| Crystal | Functional | Remark | Grain boundary energy [J/m²] |
|---|---|---|---|
| Σ3 [1-10] (11-1)_1/(-1-15)_2 asymmetric tilt boundary in a bcc Nb bicrystal | GGA-PBEsol | the same calculation in r2SCAN missed its lab check | 0.554 |
| the asymmetric 54.0° grain boundary (-2 -11 8)/(-4 -1 2) (Σ63) in CsCl-type RuAl | GGA-PBEsol | not checked against measurements; a lower structure may exist | 1.63 |